Ge dangling bond (backed by three Si) with added F near the interface of SiO2 on relaxed Si0.75Ge0.25(001), Si0.75Ge0.25 side of interface 2, d = 0.6 Å | HSE06 (remark: one site in one model; shallow levels aren't counted; a lower structure may be missing) | equilibrium defect charge state across the full band gap of Si0.75Ge0.25 0.00 e
diamond cubic Si (Fd-3m), interstitial Si, net spin 1 μB at charge +1 and 0 μB at charge 0, in a metastable form at charge 0 | DD-r²SCAN (remark: one charge is never the lowest (negative U); one vibration describes it poorly; such values missed their lab check) | S (q = +1, from the q = 0 geometry) 23 | accepting-mode phonon energy ħΩ for charge state +1, along the +1/0 configuration coordinate 18 meV | S (q = 0, from the q = +1 geometry) 17 | accepting-mode phonon energy ħΩ for charge state 0, along the +1/0 configuration coordinate 12 meV | emission FWHM at 0 K for electron capture in charge state +1 0.10 eV | 0 K emission peak width (FWHM) for capture of a VBM hole by the 0 charge state 0.18 eV
amorphous In-Ga-Zn oxide (In:Ga:Zn = 1:1:4), In atom (bonded to 4 O; 3.53 Å from the defect) at an O vacancy holding two H (charge +2; as one H on metal and a hydroxyl; the missing O was bonded to 1 In, 1 Ga and 2 Zn; nearest metals Ga at 1.9 Å, Zn at 2.0 Å, In at 2.6 Å, Ga at 3.3 Å and Zn at 3.5 Å) | HSE06 on r²SCAN geometries (remark: such values missed their lab check, which had only other elements; a learned potential made the glass; the structure isn't a minimum in HSE06) | ¹¹⁵In quadrupolar coupling constant C_Q -187 MHz
an As vacancy with added F near the interface of Al2O3 on As-terminated In0.5Ga0.5As(001), 1.1 Å into the In0.5Ga0.5As from interface 1, the upper As-terminated (001) face of In0.5Ga0.5As against Al2O3 | HSE06 (remark: one site in one model; not checked against measurements) | binding energy of F referenced to interstitial F (8.6 Å into In0.5Ga0.5As), Fermi energy at the VBM of In0.5Ga0.5As, positive = bound 2.67 eV | ΔE_b (positive if bound) with respect to F_i 8.6 Å deep in the In0.5Ga0.5As, E_F at midgap(In0.5Ga0.5As) 2.62 eV | F trapping energy relative to the F interstitial 8.6 Å into In0.5Ga0.5As (positive = bound), E_F = E_C of In0.5Ga0.5As 2.12 eV
bare TiN(100) surface, ordered monolayer of C6H6O (R-OH → RO* + ½ H2, R = phenyl), Γ = 3.2 molecules nm⁻², 2/cell | rev-vdW-DF2 (remark: this kind of calculation missed its lab check; such changes were mostly too negative; a ring has leant over, and binds through its carbons) | ΔWF upon coating 0.88 eV
HfF4(-111) facet, reaction Hf* + 4 F* + 2 CH4(g) → Hf vacancy + HfF2(CH3)2(g) + 2 HF(g) at a top Hf atom (originally bonded to 6 F), A = 1.78 nm² per surface cell | ωB97M-V//r²SCAN+rVV10 (remark: r2SCAN+rVV10 missed its lab check on which materials etch) | energy of the overall reaction per atom removed 7.51 eV
a-InGaZnO4 (low density, 5.53 g/cc), In atom (with a share of the trapped electrons; neighbours O at 2.08, 2.26, 2.28, 2.37 and 2.38 Å; nearest metal Ga at 2.72 Å; 1.91 Å from the defect) at an O vacancy (charge 0; the missing O was bonded to 2 In and 2 Ga; nearest metals Ga at 1.8 Å, In at 1.9 Å, Ga at 2.4 Å, In at 2.6 Å and Ga at 3.4 Å) | LAK ΔSCF on r²SCAN geometries (remark: not checked against measurements; a learned potential made the glass) | ΔE_B(In 3d) with respect to the pristine-film In average -0.37 eV
monoclinic zirconium(IV) oxide (P2_1/c, no. 14), Ge replacing Zr paired with the O vacancy, charge +1, spin 1/2, on the O site with 3 Zr at a mean 2.09 Å, about C1 symmetry, nucleus: O with 1 Ge at 1.82 Å and 2 Zr at 2.07 to 2.18 Å, 1.82 Å from the atom with the most spin | r²SCAN on HSE06 geometries (remark: this charge is never the stable one; in a test radical the isotropic part was over 25% off the all-electron value) | isotropic part of the ¹⁷O hyperfine tensor -44.1 MHz | anisotropic part b of the ¹⁷O hyperfine interaction (A∥ = a_iso + 2b) -12.2 MHz
amorphous indium zinc oxide with an atomic In:Zn ratio of 1:5, O atom (bonded to 1 In and 3 Zn at 1.95 to 2.21 Å), melt-quench model no. 4, without defects | LAK on r²SCAN geometries (remark: such values missed their lab check; a learned potential made the glass) | oxygen-17 quadrupolar coupling C_Q 2.61 MHz
amorphous 2:1:2 indium-gallium-zinc oxide, O atom (bonded to 2 Ga and 2 Zn; 2.37 Å from the defect) at interstitial H (charge -1; as H on metal; nearest metals Zn at 1.6 Å, Ga at 1.8 Å, In at 2.8 Å, In at 3.1 Å and In at 3.3 Å) | HSE06 on r²SCAN geometries (remark: such values missed their lab check; a learned potential made the glass; usually not the lowest form at this charge; the sign means little, as η is near 1) | oxygen-17 quadrupolar coupling C_Q -3.42 MHz
Si vacancy near the SiO2/Si(111) interface, depth 4.7 Å in Si (interface 2), site coordinated by 4 Si | HSE06 (remark: one site in one model; shallow levels aren't counted) | charge state of lowest formation energy with E_F at the silicon valence band edge 0.00 e | most stable charge state for a Fermi level at the Si conduction-band edge -1 e
amorphous indium gallium oxide with an atomic In:Ga ratio of 2:1, Ga atom (neighbours O at 1.81, 1.84 and 1.90 Å; H at 1.66 Å; nearest metal In at 3.06 Å; 1.66 Å from the defect) at an O vacancy holding two H (charge +2; as one H on metal and a hydroxyl; the missing O was bonded to 2 In and 2 Ga; nearest metals Ga at 1.9 Å, In at 2.2 Å, In at 2.3 Å, Ga at 3.3 Å and Ga at 3.5 Å) | r²SCAN ΔSCF (remark: not checked against measurements; a learned potential made the glass; without the cell's charged background, about 0.2 eV higher per unit of positive charge) | ΔE_B(Ga 2p) with respect to the pristine-film Ga average 0.23 eV